Compound & Symmetry & Method & Bulk modulus B [GPa] & measured \\
\hline
CuGeO3 & Pnma & r2SCAN+U & 141 & CuGeO3 (Pmma): bulk modulus 40 GPa \\
tetragonal Al$_{2}$RuNi & P4/mmm & DFT (r2SCAN) & 202 & - \\
tetragonal Cd$_{3}$Ag & I4/mmm & DFT (r2SCAN) & 67 & - \\
hexagonal CuPtSr$_{2}$Sb$_{2}$ & P$\bar{6}$m2 & r2SCAN+rVV10 & 64 & - \\
Li3Pd4Be16Si & P-43m & DFT (r2SCAN) & 130 & - \\
trigonal thorium molybdate & P$\bar{3}$m1 & DFT (r2SCAN) & 20 & - \\
Cs5SnAs3 & Pnma & r2SCAN+rVV10 & 17 & - \\
trigonal Ni$_{3}$Ca$_{2}$LiH$_{9}$ & P$\bar{3}$m1 & DFT (PBEsol) & 101 & - \\
Li4La3Pt4 & Immm & DFT (r2SCAN) & 66 & - \\
rhombohedral Bi$_{2}$TeSe$_{2}$ & R3m & DFT (r2SCAN) & 22 & - \\
rhombohedral VOHF & R3m & r2SCAN+rVV10 & 66 & - \\
Ti3BeC3 & P63/mmc & DFT (PBEsol) & 218 & - \\
orthorhombic Y$_{3}$CN & Imm2 & DFT (r2SCAN) & 98 & - \\
orthorhombic nickel(III) oxide & Fddd & r2SCAN+U & 152 & - \\
double perovskite RuNiLa$_{2}$O$_{6}$ & - & DFT (r2SCAN) & 168 & - \\
NaMoO3 & P-1 & DFT (r2SCAN) & 78 & - \\
trigonal ordered Ba$_{1.5}$Sr$_{1.5}$Ag$_{2}$Te$_{7}$ & P$\bar{3}$ & r2SCAN+rVV10 & 38 & - \\
rhombohedral scandium monocarbide & R$\bar{3}$c & DFT (PBEsol) & 148 & - \\
tetragonal HgTl$_{2}$S$_{4}$ & I$\bar{4}$2m & r2SCAN+rVV10 & 34 & - \\
orthorhombic ReCa$_{2}$C$_{2}$ & Pnma & DFT (PBEsol) & 69 & - \\
orthorhombic ZrO$_{4}$Se & Pnma & DFT (r2SCAN) & 63 & - \\
K2Mn4FeAlO12 & C2/m & r2SCAN+U & 68 & - \\
hexagonal Ga$_{3}$AsP$_{2}$ & P6$_{3}$mc & DFT (r2SCAN) & 82 & - \\
orthorhombic MgScHo & Pnma & DFT (PBEsol) & 48 & - \\